Q: What does rev-vdW-DF2 give for paraguanajuatite (bismuth(III) selenide) (under uniaxial strain of -1% in the [11-20] direction)?
A: The energy relative to the unstrained cell is 0.550 meV/atom and the uniaxial stress, positive in tension is -0.597 GPa.

Q: What does r2SCAN+D3(BJ) give for trigonal GeF2O3S2 (space group #152)?
A: The mean electron effective mass is 1.31 electron masses.

Task: estimate the MACE-MPA-0 (machine-learned potential) result for orthorhombic PtCuPO2 (space group #36).
Answer: shear modulus (Hill average) 18.88 GPa, Young's modulus (Hill average) 51.59 GPa, Poisson's ratio (Hill average) 0.367, longitudinal speed of sound in a polycrystal 3.456 km/s, transverse speed of sound in a polycrystal 1.586 km/s and elastic Debye temperature 219.6 K

Q: What does r2SCAN+rVV10 give for cubic Ni7Ag (space group #225)?
A: The volume is 11 Å³ per atom.

Q: What does vdW-DF give for monoclinic Sn2BiAsSe2S3 (space group #8)?
A: The calculated band gap is 0.0 eV.

Task: estimate the PBEsol result for monoclinic Fe13Co2 (space group #12).
Answer: net magnetic moment 2.2 μB per atom

Task: estimate the r²SCAN result for orthorhombic Hf3Ni (space group #63).
Answer: volume 19 Å³ per atom

Task: estimate the rev-vdW-DF2 result for orthorhombic BiN2F5 (space group #71) (remark: doubtful: two programs disagree under rev-vdW-DF2).
Answer: volume 18 Å³ per atom

Task: estimate the MACE-MPA-0 (machine-learned potential) result for rhombohedral Pb2Hg3SSe4 (space group #160).
Answer: bulk modulus 35 GPa

Task: estimate the PBEsol result for monoclinic SnAg2SbBi2 (space group #8).
Answer: lowest optical phonon at the zone centre (negative if imaginary) 38.26 cm⁻¹

Q: What does mBEEF give for tetragonal U2RuGa8 (space group #123) (under uniaxial strain of +0.8% in the [001] direction) (remark: not the ground state; doubtful)?
A: The net magnetic moment is 0.4 μB per atom.

Task: estimate the PBEsol result for Ti3VCrN5 (space group R3m) (+2% biaxial strain in the (0001) plane, other dimensions held).
Answer: mean distance to the nearest neighbour 2.093 Å, shortest distance from Ti to its first shell of neighbours 2.108 Å and longest distance from Ti to its first shell of neighbours 2.132 Å

Q: What does LDA give for orthorhombic Ti2NbHfSi4 (space group #47)?
A: The volume is 15 Å³ per atom.

Task: estimate the HSE06 result for Rb2MnH4 (space group I4/mmm) (remark: not the ground state; doubtful).
Answer: calculated band gap 0.7 eV

Task: estimate the LDA+U result for Ca2VO4 (space group Pbam) (spins alternating (010) planes) (remark: doubtful: it includes the strain energy of another functional's geometry).
Answer: energy relative to the ferromagnetic start 0.28 meV per V atom

Q: What does PBEsol give for monoclinic ordered Pb2CdTe0.5S0.5Se2 (space group #5) (biaxially strained by -1.6% in the (100) plane)?
A: The energy relative to the unstrained cell is 3.249 meV/atom and the mean in-plane stress, positive in tension is -1.180 GPa.